Calculated properties

1. amorphous Ga-Zn-O with Ga:Zn = 2:1, O atom (bonded to 2 Ga and 1 Zn at 1.83 to 1.97 Å) (the higher in coupling of 2 such), defect-free, quenched sample 4: r2SCAN (remark: such values missed their lab check; a learned potential made the glass) quadrupole coupling C_Q of ¹⁷O 5.83 MHz, field-gradient asymmetry η 0.83
2. polar orthorhombic (Pca21) HfO$_2$ with Sc on 6.25% of the cation sites and V on 6.25% of the cation sites, stress-free, one quasi-random Hf28Sc2V2O64 cell, single domain, axis 1 the long one and 3 along the polarization as counted from fluorite: r2SCAN+rVV10 (remark: not checked against measurements; uncertain, as one strain is very soft) piezoelectric constant d33 -3.4 pm/V, piezoelectric constant d31 -15.8 pm/V, piezoelectric constant d32 -3.4 pm/V, piezoelectric constant d15 -5.7 pm/V, piezoelectric constant d24 7.1 pm/V
3. gaseous Si(CH2tBu)(OMe)3, name: trimethoxy(neopentyl)silane: binary-encounter-Bethe (BEB) theory on Hartree-Fock orbitals with an ωB97M-V threshold (remark: this method missed its lab check) peak total electron-impact ionization cross section 27.9 Å²
4. gas-phase dissociative electron attachment e⁻ + SnH2(NMe2)2 → SnH(NMe2)2 + H⁻: CCSD(T)//ωB97X-D3(BJ) (remark: not checked against measurements) thermochemical threshold energy at 0 K 2.27 eV
5. CCO* → C2* + O* on Ir(100): r2SCAN+rVV10//rev-vdW-DF2 (remark: the same calculation in rev-vdW-DF2 missed its lab check) activation barrier from the adsorbed reactant 2.55 eV
6. anatase cell of 16 TiO$_2$ units with 3 P and 1 Li occupying Ti positions, lowest arrangement found, stress-free, space group P1, the ideal anatase cell's axes a ≤ b: PBEsol (remark: not checked against measurements) lattice constant a 3.755 Å, lattice constant b 3.799 Å, lattice constant c 9.973 Å, volume per formula unit 35.51 Å³, largest deviation of a cell angle from 90° 3.1 degrees
7. gas-phase dissociative ionization e⁻ + Ru(vtms)(CO)3 → Ru(CO)3⁺ + SiMe3(vinyl) + 2 e⁻, vtms: vinyltrimethylsilane: r2SCAN-D4//ωB97X-D3(BJ) (remark: not checked against measurements) thermochemical threshold energy at 0 K 9.46 eV
8. amorphous Ga-Zn-O with Ga:Zn = 1:1, O atom (neighbours Ga at 1.83 Å (which has 4 O), Ga at 1.83 Å (4 O), Zn at 1.99 Å (4 O)), defect-free, quenched sample 4, 1 eV broadening, energy scale calibrated to ZnO's measured peak: r2SCAN with a full core hole (remark: such values missed their lab check; a learned potential made the glass) onset of the O K-edge absorption (where the cross-section reaches 0.25 Mb) 532.66 eV, centroid of the O K-edge absorption (over 528 to 548 eV) 538.92 eV, peak energy of the O K-edge absorption (1st of 3 peaks) 535.6 eV, peak energy of the O K-edge absorption (2nd of 3 peaks) 539.2 eV, peak energy of the O K-edge absorption (3rd of 3 peaks) 544.2 eV
9. Ta (Im-3m, No. 229), S–vacancy complex: PBEsol on rescaled r2SCAN geometries (remark: not checked against measurements) log10 of the vacancies per host atom needed to trap half of the S (100 °C) -40.7, log10 of the vacancies per host atom needed to trap half of the S (400 °C) -23.1, log10 of the vacancies per host atom needed to trap half of the S (800 °C) -14.9
10. HfO$_2$:La (Pca2₁, 6.25% cation-site substitution, 1.56% of O sites vacant for charge balance), (111) film at +3% biaxial strain, one quasi-random Hf30La2O63 cell, uniform polarization reversal with oxygen crossing the cation planes, through Pbcm: PBEsol (remark: not checked against measurements) switching barrier 166.1 meV per formula unit, energy of the reversed state relative to the start, with the dopants left in place -1.8 meV per formula unit, spontaneous polarization (half the charge switched along c) 74.2 μC/cm²
11. non-crystalline In–Ga–Zn oxide with [In]:[Ga]:[Zn] = 3:2:1, Zn atom (bonded to 4 O; 3.90 Å from the defect) at an O vacancy holding one H (charge -1; as H on metal; the missing O was bonded to 1 In, 1 Ga and 1 Zn; nearest metals Zn at 1.9 Å, Ga at 1.9 Å, In at 2.2 Å, Ga at 3.2 Å and In at 3.7 Å): LAK on r2SCAN geometries (remark: such values missed their lab check; a learned potential made the glass; metals trap two of the electrons, and in HSE06 such forms are almost never as stable as charge +1) quadrupole coupling C_Q of ⁶⁷Zn 20.2 MHz
12. α-cristobalite SiO$_2$(101) surface with 4.9 single silanol groups per nm², band of the O-H stretch of weakly hydrogen-bonded OH bonded to Si (one mode per cell) at the reacting site after the step O-SiMe3* + GaMe3 → O-GaMe2* + SiMe4 (earlier: SiMe3(NMe2) binds at O-H and loses NMe2 as HNMe2), 1.6 nm² cell: PBEsol (remark: such values missed their lab check in r2SCAN+rVV10; the product may have lower forms) harmonic wavenumber 3384 cm-1
13. clean ZrN(100) surface after uptake of 9.5 I atoms/nm², reaction I(g) → I(surface), 0.84 nm² cell: r2SCAN+rVV10 (remark: not checked against measurements) mean reaction energy (from zero up to this coverage) -2.59 eV
14. gaseous MoOCl(OtBu), name: (tert-butoxo)chlorooxomolybdenum: G0W0@ωB97X-D3(BJ)//ωB97X-D3(BJ) (remark: not checked against measurements) binding energy of occupied level 1 (counted from the highest, with levels of like energy grouped) 8.4 eV, binding energy of occupied level 2 (counted from the highest, with levels of like energy grouped) 9.1 eV, binding energy of occupied level 3 (counted from the highest, with levels of like energy grouped) 11.1 eV, binding energy of occupied level 4 (counted from the highest, with levels of like energy grouped) 11.2 eV, binding energy of occupied level 5 (counted from the highest, with levels of like energy grouped) 11.4 eV, binding energy of occupied level 6 (counted from the highest, with levels of like energy grouped) 11.5 eV
15. Ar-doped Σ3(110) twist grain boundary in bcc molybdenum, one solute atom per 0.84 nm²: r2SCAN (remark: only its sign was checked against measurements) Rice-Wang change in the work of separation per solute atom (negative if embrittling) (solute left where the cleavage finds it) -6.35 eV, change in the work of separation per area (solute left where the cleavage finds it) -1.21 J/m²
16. HfZrO$_4$ (Pc, No. 7), Au$_{Hf}$ center, net spin 1 μB at charge -4 and 0 μB at charge -5, in a metastable form at charge -4: HSE06 (remark: one charge is never the lowest (negative U); it has rearranged away from the named sites; an unsure charge correction) mass-weighted displacement ΔQ between the charge states (-4/-5) 3.88 amu^½ Å, largest displacement of an atom between the charge states (-4/-5) 0.22 Å
17. ligand exchange reaction [Pt(C$_3$H$_4$N$_2$)(H$_2$O)$_3$]²⁺ + C$_3$H$_4$N$_2$ → [Pt(C$_3$H$_4$N$_2$)$_2$(H$_2$O)$_2$]²⁺ + H$_2$O in water, ligand, in any protonation state: pyrazole: ωB97M-V/SMD//B3LYP-D4 with 12 explicit outer waters plus a DLPNO-CCSD(T) correction found without them (remark: the same calculation in ωB97M-V/SMD missed its lab check; the method's mean absolute error on like measurements is 2.3 log units) log10 of the binding constant at 25 °C 13.1
18. a-In$_2$O$_3$, In atom (bonded to 5 O and 1 H; to 6 O without the defect; 2.17 Å from the defect) at an O vacancy holding two H (charge 0; as two H on metals; the missing O was bonded to 4 In; nearest metals In at 2.0 Å, In at 2.2 Å, In at 2.3 Å, In at 2.4 Å and In at 3.3 Å): r2SCAN (remark: such values missed their lab check, which had only other elements; a learned potential made the glass) quadrupole coupling C_Q of ¹¹⁵In 190 MHz, field-gradient asymmetry η 0.70
19. the reaction SiH2I2* → SiHI2* + H* on Ni/Si-terminated NiSi(111) precovered with 5.2 I per nm², 1.16 nm² cell: harmonic transition-state theory on rev-vdW-DF2 (remark: this method missed its lab check on clean surfaces' barriers; the layer rearranges into a higher form than its reference, and a lower one may exist; an adsorbed state may be short-lived) log10 of the backward rate constant in s⁻¹ (300 °C, per site at unit coverages) 7.2
20. non-crystalline In–Ga–Zn oxide with [In]:[Ga]:[Zn] = 2:1:1, In atom (bonded to 6 O; 3.12 Å from the defect) at interstitial H (charge +1; as a hydroxyl; nearest metals In at 2.5 Å, In at 2.5 Å, Ga at 2.5 Å, Ga at 2.5 Å and In at 2.9 Å): r2SCAN (remark: such values missed their lab check, which had only other elements; a learned potential made the glass) quadrupole coupling C_Q of ¹¹⁵In -181 MHz, field-gradient asymmetry η 0.59
21. S-decorated regular Si-Si bond near the Si$_4$O$_5$N$_2$/Si(001) interface, 0.1 Å into the amorphous Si4O5N2 from interface 2: HISS (remark: one site in one model; a metastable level in HSE06; the passivant doesn't stay bonded at the defect; includes a wider rearrangement of the stack; the same calculation in HSE06 missed its lab check) transition level above valence band of Si (-1/-2) 1.36 eV
22. reaction Mo(C6H6)2(g) + 2/3 Si3H8(g) → MoSi2(s) + C6H6(g) + 3 C2H2(g) + 8/3 H2(g): CCSD(T) with measured sublimation enthalpies and rev-vdW-DF2's formation energy of the solid reaction enthalpy at 298 K 2.45 eV
23. Si2H6 adsorbed on Si-terminated C54-TiSi2(111) precovered with 15.4 F per nm², 1.36 nm² cell: r2SCAN+rVV10//rev-vdW-DF2 (remark: the same calculation in rev-vdW-DF2 missed its lab check on clean surfaces; the surface itself rearranges; the layer rearranges into a lower form than its reference; it may split as it lands; the layer has a lower arrangement that the search missed; may include a further rebuilding of the surface) adsorption energy (negative if bound) -0.31 eV
24. gaseous P(OH)(OiPr)2, name: hydroxydiisopropoxyphosphine: binary-encounter-Bethe (BEB) theory on Hartree-Fock orbitals with an ωB97M-V threshold (remark: not checked against measurements) total electron-impact ionization cross section at 10 eV 0.139 Å², total electron-impact ionization cross section at 12 eV 0.461 Å², total electron-impact ionization cross section at 15 eV 1.72 Å², total electron-impact ionization cross section at 20 eV 6.15 Å², total electron-impact ionization cross section at 30 eV 13.6 Å², total electron-impact ionization cross section at 50 eV 20.4 Å²
25. gas-phase protolysis Pt(CH3)2(cod) + H2O2 → Pt(CH3)(OOH)(cod) + CH4, cod: 1,5-cyclooctadiene: PW6B95-D3(BJ)//ωB97X-D3(BJ) (remark: the same calculation in ωB97M-V missed its lab check on activation energies) activation enthalpy at 298 K (from separated reactants, singlet path) 107.9 kJ/mol
26. dissociation of adsorbed NH$_3$ into NH$_2$* and H* on Ru(10-15) carrying 0.6 p-cymene per nm², 1.69 nm² cell, cymene: p-cymene: optB88-vdW//rev-vdW-DF2 (remark: the same calculation in rev-vdW-DF2 missed its lab check on clean surfaces' barriers; the barrier may be too high, as the path starts above the reactants' lowest state; the search may have missed a lower arrangement of the layer) activation barrier from the adsorbed reactant 0.88 eV, reverse activation barrier from the separately adsorbed products 1.59 eV
27. amorphous In-Ga-Zn oxide (In:Ga:Zn = 2:1:3), O atom (bonded to 2 In and 1 Ga at 1.89 to 2.19 Å), defect-free, quenched sample 6: r2SCAN (remark: such values missed their lab check; a learned potential made the glass) quadrupole coupling C_Q of ¹⁷O 5.47 MHz, field-gradient asymmetry η 0.35
28. reaction of NbCl$_2$F$_3$ with HCl to form NbCl$_3$F$_2$ and HF in the gas phase: CCSD(T)//ωB97X-D3(BJ) (remark: the same calculation in ωB97M-V missed its lab check on activation energies; its basis overbinds saddles with such heavy atoms, so the barrier is probably too low) activation enthalpy at 298 K (from separated reactants, singlet path) 22.8 kJ/mol
29. Ta on W sites at the (211) twin boundary in C11b WSi$_2$, one solute atom per 0.85 nm²: r2SCAN (remark: not checked against measurements) Rice-Wang change in the work of separation per solute atom (negative if embrittling) (solute at its most stable site on either fracture surface) 0.25 eV, change in the work of separation per area (solute at its most stable site on either fracture surface) 0.05 J/m², free-surface segregation energy from a substitutional site in bulk WSi2 (negative if bound) (solute at its most stable site on either fracture surface) -0.04 eV
30. formation of cyclo[CCHCH$_2$CHCHCHCHCH]* and H* from cyclo[CH$_2$CHCHCHCHCHCHCH]* on the Rh(100) facet: harmonic transition-state theory on r2SCAN+rVV10//rev-vdW-DF2 (remark: the same calculation in rev-vdW-DF2 missed its lab check on barriers) log10 of the forward rate constant in s⁻¹ (200 °C) 7.7, log10 of the forward rate constant in s⁻¹ (300 °C) 8.7, log10 of the forward rate constant in s⁻¹ (400 °C) 9.4, log10 of the backward rate constant in s⁻¹ (300 °C, per site at unit coverages) 8.4
31. gaseous MoO2(OH)2, name: dihydroxodioxomolybdenum: binary-encounter-Bethe (BEB) theory on G0W0 levels//ωB97X-D3(BJ) (remark: not checked against measurements) electron-impact ionization rate coefficient (Maxwellian electrons, kT = 2 eV) 1.1e-16 m³/s, electron-impact ionization rate coefficient (Maxwellian electrons, kT = 3 eV) 1.3e-15 m³/s, electron-impact ionization rate coefficient (Maxwellian electrons, kT = 5 eV) 1e-14 m³/s, electron-impact ionization rate coefficient (Maxwellian electrons, kT = 10 eV) 6.4e-14 m³/s
32. TiO$_2$(001) (anatase, hydroxylated, terminal OH at 4.7 nm⁻²), O atom (in C6H18N3O3Ti; bonded to 2 O) of the adsorbed product of the step O-Ti(NMe2)3* + O3 → O-Ti(NMe2)2(NMeCH2-OOOH)* (earlier: Ti(NMe2)4 binds at O-H and loses NMe2 as HNMe2), coverage 0.78 per nm²: r2SCAN ΔSCF on r2SCAN+rVV10 geometries (remark: not checked against measurements; the real surface's full reconstruction is left out; the product may have lower forms; less sure, as electrons probably drifted into a level that the hole pulls down) core-level O 1s binding-energy shift (relative to O bonded to 2 O in gaseous O3) -7.19 eV, final-state (screening) part of the O 1s shift (relative to O bonded to 2 O in gaseous O3) -2.92 eV